DFT results

According to DFT-PBEsol, a Sb_Sn center (next to 6 Au, 2 In and 2 Pd) in Au4InPdSn2 in Pm (substituted fraction x = 1/8) has a lattice constant a of 5.387 Å, a lattice constant b of 4.961 Å, a lattice constant c of 5.972 Å and a change in volume per atom of 2.820 %.
At the DFT-r2SCAN level, a Cd_Ca center in calcium scandium oxide (CaSc2O4) in Cmcm (substituted fraction x = 1/6) shows a lattice constant a of 3.107 Å, a lattice constant b of 10.27 Å, a lattice constant c of 10.38 Å, a mean distance from the doped site to its 6 nearest neighbours of 2.395 Å and a change in volume per atom of -0.136 %.
According to DFT-HSE06, a Se_Mg center in magnesium methanide (Mg2C) in Fm-3m (doped with 6.25% selenium) has a lattice constant a of 5.519 Å, a mean distance from the doped site to its 4 nearest neighbours of 2.396 Å and a change in volume per atom of 5.072 %.
At the DFT-r2SCAN level, a La_Y center (next to 4 Pt and 8 Si) in PtSi3Y2 in Fmmm (substituted fraction x = 1/8) shows a lattice constant a of 8.114 Å, a lattice constant b of 8.334 Å, a lattice constant c of 14.08 Å, a mean distance from the doped site to its 12 nearest neighbours of 3.172 Å and a change in volume per atom of 1.698 %.
According to DFT-HSE06, an Ag_Au center in Au2Bi2K3Na in Pm (doped with 12.5% silver) has a lattice constant a of 6.404 Å, a lattice constant b of 6.447 Å, a lattice constant c of 6.832 Å, a mean distance from the doped site to its 2 nearest neighbours of 2.788 Å and a change in volume per atom of 0.688 %.
According to DFT-r2SCAN, Co substituting for Ni in RuPtNi2Si8 in P-1 (1 in 6) has a lattice constant a of 3.900 Å, a lattice constant b of 6.764 Å, a lattice constant c of 6.822 Å, a mean distance from the doped site to its 8 nearest neighbours of 2.334 Å and a change in volume per atom of -0.416 %.
According to DFT-r2SCAN, Y substituting for Sc (site 3 of 4) in Sc5Ga3 in C2/m (1 in 20) has a lattice constant a of 8.070 Å, a lattice constant b of 14.02 Å, a lattice constant c of 5.975 Å, a mean distance from the doped site to its 15 nearest neighbours of 3.382 Å and a change in volume per atom of 1.103 %.
According to DFT-r2SCAN, an Ir_Ge center in GeO8Zr3 in I-42m (substituted fraction x = 1/4) has a lattice constant a of 5.038 Å, a lattice constant c of 10.48 Å, a mean distance from the doped site to its 4 nearest neighbours of 1.947 Å and a change in volume per atom of 0.720 %.
According to DFT-r2SCAN, a Te_B center in AlB2-type vanadium diboride in P6/mmm (doped with 2.08% tellurium) has a lattice constant a of 3.023 Å, a lattice constant c of 3.056 Å, a mean distance from the doped site to its 3 nearest neighbours of 2.084 Å and a change in volume per atom of 3.951 %.
At the DFT-r2SCAN level, V substituting for Ru in RuO2 in Pa-3 (1 in 8) shows a lattice constant a of 4.827 Å, a mean distance from the doped site to its 6 nearest neighbours of 1.929 Å and a change in volume per atom of -0.666 %.
At the DFT-r2SCAN level, Li substituting for Ga in HfMn4Ga in F-43m (1 in 4) (remark: doubtful: the cells may be in different spin or electronic states, so their differences needn't come from the stated change) shows a lattice constant a of 7.172 Å, a mean distance from the doped site to its 16 nearest neighbours of 3.047 Å and a change in volume per atom of 17.41 %.
According to DFT-r2SCAN, LaAs2 in P21/c has a lattice constant a of 4.259 Å, a lattice constant b of 6.980 Å, a lattice constant c of 10.73 Å, a density of 6.276 g/cm³, a mean distance to the nearest neighbour of 2.668 Å and a β of the conventional cell of 106.6 °. Experiment gives LaAs2 (high-temperature LaAs2 type (above 750 C), C2/c) a density of 6.389 g/cm³ (B2/b setting, gamma = 135.16 deg, X-ray diffraction).
At the DFT-HSE06 level, a Ge_B center in a sheet of AgBSe2 (substituted fraction x = 1/8) shows a lattice constant a of 4.678 Å, a lattice constant b of 7.322 Å, a height between the outermost atoms of 3.651 Å, a mean distance from the doped site to its 3 nearest neighbours of 2.383 Å and a change in area per atom of 1.861 %.
According to DFT-r2SCAN, YZr2Cu9 in R-3m has a lattice constant a of 5.018 Å and a lattice constant c of 24.25 Å.
According to DFT-HSE06, a Si_O center (next to 1 Ni) in Ba3NiO4 in R-3c (doped with 6.25% silicon) has a lattice constant a of 7.942 Å, a lattice constant c of 16.91 Å, a mean distance from the doped site to its nearest neighbour of 2.059 Å and a change in volume per atom of 4.309 %.
At the DFT-r2SCAN level, a Mo_Ru center in Lu2O7Ru2 in Fd-3m (substituted fraction x = 1/8) shows a lattice constant a of 10.07 Å, a mean distance from the doped site to its 6 nearest neighbours of 1.967 Å and a change in volume per atom of 0.359 %.